DFT results

Compound; Space group; Case; Method; Result
Mn3Be; I4/mmm; -; DFT (r2SCAN); ΔEf 0.01 eV per atom
Na2BeO2 (sodium beryllate); Fmmm, no. 69; -; DFT (r2SCAN); "density 2.71 g/cc; signed distance to the hull of all other phases (positive above) 155 meV atom⁻¹; E_coh per atom 4.25 eV per atom"
tungsten gallium silicide WGaSi; Cmce, no. 64; -; DFT (r2SCAN); ΔEf -0.01 eV per atom
CoPd6AuSe4S4; P-4; (111) surface; DFT (PBEsol); γ_surf 0.68 J m-2